Task: estimate the r2SCAN+rVV10 result for adsorbed HF on bare Ir(111) (molecular adsorption, coverage 0.98 nm⁻²) (remark: this method missed its lab check).
Answer: adsorption energy (negative if bound) -0.23 eV

Q: What does ωB97M-V//r2SCAN+rVV10 give for trisilylamine adsorbed on bare anatase TiO2(101) (molecular adsorption, coverage 0.86 nm⁻²) (remark: not checked against measurements; at best metastable, as a reacted form is lower in r2SCAN+rVV10)?
A: The adsorption energy (negative if bound) is -0.98 eV.

Q: What does rev-vdW-DF2 give for adsorbed HF on θ-phase TaN(0001) with every next-layer N site taken by NH (molecular adsorption, coverage 1.12 nm⁻²) (remark: not checked against measurements; an idealized termination)?
A: The adsorption energy (negative if bound) is -0.39 eV.

Task: estimate the rev-vdW-DF2//r2SCAN+rVV10 result for RuO4 adsorbed on fluorinated monoclinic HfO2(001), with 7.6 bridging F per nm² (coverage 0.95 per nm², intact) (remark: not checked against measurements; one of several forms of this termination; the surface is metastable, as it has a lower form).
Answer: adsorption energy (negative if bound) -0.61 eV

Task: estimate the rev-vdW-DF2 result for surface-bound MoO₂Br on (101̄1)-oriented hexagonal MoSi₂ with silicon termination (remark: this method missed its lab check).
Answer: adsorption energy E_ads (negative = bound) -4.82 eV and E_form using solid Mo and HBr, H₂O and H₂ gases as references -3.11 eV

Q: What does rev-vdW-DF2//r2SCAN+rVV10 give for CF₃ adsorbed on Cl-terminated Si(100)-(2×1) with one Cl per dimer atom (molecular adsorption, coverage 0.85 nm⁻²) (remark: not checked against measurements; a bond of the surface opens)?
A: The adsorption energy (negative if bound) is -0.43 eV.

Task: estimate the rev-vdW-DF2 result for Al(CH₃)₃/θ-CuAl₂(001) (Al termination, CH₃ precoverage 6.8 nm⁻²) (slab area 1.46 × 10⁻¹⁴ cm² per cell) (remark: this method missed its lab check on clean surfaces; the surface itself rearranges).
Answer: adsorption energy E_ads (negative = bound) -0.50 eV

Task: estimate the r2SCAN+rVV10//rev-vdW-DF2 result for Si₃H₈ on the mixed nickel/silicon-terminated NiSi (111) surface (remark: the same calculation in rev-vdW-DF2 missed its lab check; some starts fell apart, so it may be short-lived).
Answer: adsorption energy E_ads (negative = bound) -0.63 eV and E_f (vs. SiH₄(g), H₂(g)) -0.45 eV

Task: estimate the vdW-DF2 result for Ru(acac)3 adsorbed on Ru(0001), with a quarter layer of O in hcp hollows (2×2) (molecular adsorption, coverage 0.57 nm⁻²) (remark: not checked against measurements; partly dissociated, with a bond stretched by over 18%).
Answer: adsorption energy (negative if bound) -1.51 eV

Task: estimate the RPA@PBEsol//r2SCAN+rVV10 result for the AlCl₃/amorphous SiO₂ adsorption system, dried surface with strained, exposed silicon and 1.4 free OH per nm² (molecular adsorption, coverage 0.69 nm⁻²) (remark: not checked against measurements; one small patch, and a learned potential made the glass; counts from the monomer, though the vapour can be largely dimers; the surface is metastable, as it has a lower form; at best metastable, as a reacted form is lower in r2SCAN+rVV10).
Answer: adsorption energy (negative if bound) -1.39 eV

Q: What does rev-vdW-DF2 give for HI adsorbed on Mo(110) with an Br precoverage of 6.2 nm⁻² (slab area 1.12 × 10⁻¹⁴ cm² per cell) (remark: this method missed its lab check on clean surfaces)?
A: The adsorption energy E_ads (negative = bound) is -0.63 eV.

Q: What does ωB97M-V//r2SCAN+rVV10 give for the F₂/β-Si₃N₄(0001) adsorption system with site densities of 6.0 per nm² for OH and 6.0 per nm² for NH (molecular adsorption, coverage 0.67 nm⁻²) (remark: not checked against measurements; the surface is metastable, as it has a lower form; at best metastable, as a reacted form is lower in r2SCAN+rVV10)?
A: The adsorption energy (negative if bound) is -0.09 eV.

Task: estimate the RPA@PBEsol//r2SCAN+rVV10 result for adsorbed MoOCl₄ on the hydroxylated (1̄11) surface of monoclinic ZrO₂, with 4.5 bridging OH groups per nm² (molecular adsorption, coverage 0.75 nm⁻²) (remark: not checked against measurements; a bond of the surface opens).
Answer: adsorption energy (negative if bound) -2.28 eV

Q: What does r2SCAN+rVV10 give for SiMe3(NHSiMe3) adsorbed on TiN(111), with a full layer of NH in the places of the next N (molecular adsorption, coverage 0.68 nm⁻²) (remark: not checked against measurements; an idealized termination)?
A: The adsorption energy (negative if bound) is -0.73 eV.

Task: estimate the r2SCAN+rVV10//rev-vdW-DF2 result for Sc(Me-amd)Cp2 adsorbed on Al/Sc-terminated Al3Sc(111) (Me-amd: N,N'-dimethylacetamidinate) (remark: the same calculation in rev-vdW-DF2 missed its lab check).
Answer: adsorption energy E_ads (negative = bound) -1.29 eV and E_form using solid Sc and CH₄, NH₃ and H₂ gases as references 12.98 eV

Task: estimate the rev-vdW-DF2 result for HCOOH adsorbed on Rh(211) precovered with 1.7 hfac per nm² (1.78 nm² cell, hfac: hexafluoroacetylacetonate) (remark: this method missed its lab check on clean surfaces; the search may have missed a lower arrangement of the layer).
Answer: adsorption energy E_ads (negative = bound) -1.13 eV

Task: estimate the rev-vdW-DF2//r2SCAN+rVV10 result for (2,4-dimethylpentadienyl)(ethylcyclopentadienyl)ruthenium adsorbed on amorphous Al2O3 with 7.2 OH per nm² (molecular adsorption, coverage 0.90 nm⁻²) (remark: not checked against measurements; one small patch, and a learned potential made the glass; the surface is metastable, as it has a lower form).
Answer: adsorption energy (negative if bound) -1.15 eV

Q: What does rev-vdW-DF2//r2SCAN+rVV10 give for SiH₂Cl₂ adsorbed on the clean In₀.₅Ga₀.₅As(110) surface (molecular adsorption, coverage 0.69 nm⁻²) (remark: the same calculation in r2SCAN+rVV10 missed its lab check; the alloy is an ordered stand-in; at best metastable, as a reacted form is lower in r2SCAN+rVV10)?
A: The adsorption energy (negative if bound) is -0.47 eV.

Task: estimate the r2SCAN+rVV10//rev-vdW-DF2 result for AlH2(iPr-amd) adsorbed on Al/Ni-terminated NiAl(110) (iPr-amd: N,N'-diisopropylacetamidinate) (remark: the same calculation in rev-vdW-DF2 missed its lab check).
Answer: adsorption energy E_ads (negative = bound) -2.74 eV and E_form using solid Al and CH₄, NH₃ and H₂ gases as references 4.43 eV

Q: What does HSE06-D3//r2SCAN+rVV10 give for HCl adsorbed on Ge(110)-(1×1)-H with monolayer H termination of the top Ge atoms (molecular adsorption, coverage 0.74 nm⁻²) (remark: not checked against measurements)?
A: The adsorption energy (negative if bound) is -0.18 eV.

Q: What does r2SCAN+rVV10 give for SiH₂I₂ on H-terminated Si₀.₅Ge₀.₅(100)-(2×1), with one H per dimer atom (molecular adsorption, coverage 0.82 nm⁻²) (remark: not checked against measurements; one random arrangement of the alloy)?
A: The adsorption energy (negative if bound) is -0.40 eV.

Task: estimate the ωB97M-V//r2SCAN+rVV10 result for O₂ on bare C-type (bixbyite) Y₂O₃(111) (molecular adsorption, coverage 0.52 nm⁻²) (remark: not checked against measurements).
Answer: adsorption energy (negative if bound) -0.12 eV

Q: What does rev-vdW-DF2 give for CH₃/RuSi(110) (CsCl-type, Ru/Si-terminated) (remark: this method missed its lab check)?
A: The adsorption energy E_ads (negative = bound) is -1.84 eV and the E_f (vs. CH₄(g), H₂(g)) is 0.62 eV.

Task: estimate the RPBE-D3//r2SCAN+rVV10 result for HfCl4 adsorbed on fluorinated hexagonal La2O3(0001), with 15.0 F per nm² (molecular adsorption, coverage 0.83 nm⁻²) (remark: not checked against measurements; one of several forms of this termination; the surface is metastable, as it has a lower form; a bond of the surface opens).
Answer: adsorption energy (negative if bound) -1.08 eV